Calculated properties

[PET-OMat-S (machine-learned potential)] Mg3Zn2CdCl6 (C2/m) (remark: doubtful: the cell and its end members may not have kept one structure): energy of mixing from MgCdCl2 and MgZnCl2 in the R-3m structure = -1.858 meV/atom